Computed values

Ge substituting for P in TlInP2S7 in C2 (25% Ge) was studied in DFT (PBE), where its lattice parameter a equals 9.157 Å, its cell length b equals 10.14 Å, its unit cell dimension c equals 6.984 Å, its mean dopant-site bond length (CN = 4) equals 2.249 Å and its change in average atomic volume equals 3.821 %.